compound & symmetry & case & theory & remark & result & measured \\
\hline
Hf2Nb2NiPd & P4mm & - & rMS-RPBEl & - & computed band gap 0.00 eV & - \\
rhombohedral ordered In0.4Ga0.6As0.2P0.8 & R3m & - & DFT-r2SCAN & - & lowest optical-branch frequency at the BZ center (negative for an imaginary mode) 40.53 1/cm; mean κ_lat (T = 300 K) 22.98 W/(m K); 300 K lattice thermal conductivity (LTC) transverse to the c axis 26.32 W/(m K); lattice thermal conductivity (κ_xx + κ_yy + κ_zz)/3 at 300 K with one isotope per element 23.41 W/(m K) & - \\
chalcopyrite CuGaS2 & I-42d & -1% uniaxial strain along [110] & DFT-r2SCAN & - & computed band gap 1.27 eV & unstrained CuGaS2 (chalcopyrite, I-42d): band gap 2.38 eV (298 K) \\
Hf3In & Pm-3n & at 6 GPa & r2SCAN+SOC & - & computed band gap 0.00 eV & - \\
tetragonal ordered Cd0.2Zn0.8S0.2Te0.8 & I-4 & - & MACE-MPA-0 (machine-learned potential) & - & lowest optical-branch frequency at the BZ center (negative for an imaginary mode) 54.61 1/cm & - \\
tetragonal Mo2Ta2W & I4mm & - & DFT-PBEsol & without LO-TO splitting & highest optical phonon frequency at Γ 248 1/cm & - \\
cubic dicalcium plumbide (Ca2Pb) & Fm-3m & - & M08-SO & - & computed minimum vertical band gap 2.945 eV & Ca2Pb (Pnma): band gap 0.45 eV (approximate) \\
trigonal AlAs2Ga2P & P3m1 & - & PET-OMat-S (machine-learned potential) & - & V/N 22.7 A^3/atom & - \\
trigonal NbTaTi & P3m1 & - & DFT-PBEsol & - & V/N 17.2 A^3/atom & - \\
tetragonal AgCaO2 & P4/mmm & using the SrAgO2 cell parameters & DFT-HSE06 & - & lowest optical-branch frequency at the BZ center (negative for an imaginary mode) -79.02 1/cm & - \\
monoclinic Ba2IO5 & C2 & - & DFT-HSE06 & - & average DOS within approximately ±0.2 eV of the Fermi level 0.424 states/eV per atom & - \\
B20 cobalt monosilicide & P213 & [111] axis strained uniaxially by +1.5% & DFT-r2SCAN & - & V/N 10.6 A^3/atom & - \\